Calculated properties

According to PET-MAD-S 1.6 (machine-learned potential), Pb-site In in La<sub>3</sub>PbC (R-3m, rhombohedral) (1 of 7 replaced) has a substitution energy E<sub>sub</sub> of 0.40 eV.
At the r²SCAN+SOC level, a KPbP(11-20) slab (P6<sub>3</sub>mc, hexagonal) (4.1 Å thick layer) (remark: doubtful: it includes the strain energy of another functional's geometry) shows a surface energy of 0.36 J m-2.
According to r²SCAN+rVV10, the (10-10) surface of V2ZnN (P63/mmc) (5.0 Å film) has a workfunction of 4.11 eV.
According to PBEsol, In<sub>2</sub>AsSb (P4/nmm, tetragonal) has a unit-cell parameter a of 5.675 Å, a lattice parameter c of 6.334 Å, a theoretical density of 6.942 g/cm3, a nearest-neighbor distance averaged over all atoms of 2.816 Å and a shortest interatomic distance of 2.700 Å.
According to r2SCAN, the Cd1 Cu2 Ge1 S1 Se3 (010) surface (Cm, monoclinic) (16.0 Å thick film) has a CBM depth below vacuum of 4.65 eV.
According to r2SCAN, Au-site Pt (next to 6 Bi and 2 Cu) in Au<sub>2</sub>Cu<sub>4</sub>Sn<sub>3</sub>Bi<sub>3</sub> (P3m1, trigonal) (1 of 6 replaced) has a unit-cell parameter a of 4.336 Å, a lattice parameter c of 15.70 Å, an average distance from the dopant site to its 8 nearest neighbors of 2.813 Å and a per-atom volume change ΔV/V<sub>0</sub> of -0.682 %.
At the HSEsol level, a Hg<sub>2</sub>Zn<sub>2</sub>SeTe<sub>3</sub>(11-20) slab (P3m1, trigonal) (6.6 Å thick layer) shows an ionization potential of 5.91 eV.
According to HSE06, a neutral Cu vacancy (site 2 of 3) in YZr2Cu9 (R-3m) (36-atom cell) has a DOS near E<sub>F</sub> (about ±0.4 eV) of 0.553 states/eV per atom.
According to r²SCAN+rVV10, Ni-site Ta in Ni<sub>2</sub>In<sub>3</sub> (P-3m1, trigonal) (1 of 12 replaced) (remark: doubtful) has a substitution energy E<sub>sub</sub> of 2.32 eV.
At the r2SCAN level, Ru-site Fe in RuSn<sub>2</sub> (I4/mcm, tetragonal) (1 of 8 replaced) shows a DOS near E<sub>F</sub> (about ±0.4 eV) of 0.567 states/eV per atom, an electron spin polarization in an energy window around E<sub>F</sub> of -9.21 %, a total magnetization of the cell of 2.862 Bohr magnetons and a maximum local spin moment of 2.682 Bohr magnetons.
At the HISS level, a neutral Ir vacancy (site 2 of 2) in Y5Ir2Pb (Fmmm) (32-atom cell) shows a DOS near E<sub>F</sub> (about ±0.4 eV) of 0.722 states/eV per atom.
At the r2SCAN level, Mg<sub>2</sub>Ac<sub>4</sub>Ni<sub>2</sub>O<sub>11</sub>N (Pm, monoclinic) (two solute atoms far from each other) (remark: doubtful: the reference from which the result counts may be unsound) shows a defect pairing energy (negative when pairing is favourable) of -0.402 eV.
At the PBEsol level, the (010) surface of FeAsTe (P21/c) (6.0 Å film) shows a surface energy of 1.20 J m-2.
According to r2SCAN, Pb-site Ga in Pb<sub>2</sub>Ti<sub>3</sub>O<sub>8</sub> (P-1, triclinic) (1 of 4 replaced) has a substitution energy E<sub>sub</sub> of 0.46 eV.
At the SevenNet-0 (machine-learned potential) level, AgAlTe2 (Pmn21) shows a G<sub>H</sub> of 9.96 GPa, a Young's modulus (Voigt–Reuss–Hill average) of 27.48 GPa, a VRH Poisson's ratio of 0.379, a polycrystalline longitudinal elastic wave velocity v<sub>l</sub> of 3.172 km s⁻¹, a polycrystalline shear wave velocity of 1.400 km s⁻¹ and a Debye temperature from elastic constants of 148.4 K.
According to HSE06, Al-site Sn in SrAl<sub>2</sub>Te<sub>4</sub> (Cccm, orthorhombic) (1 of 8 replaced) has a calculated widest band gap in the vicinity of the Fermi level of 0.927 eV and a calculated occupied-unoccupied gap of 0.000 eV.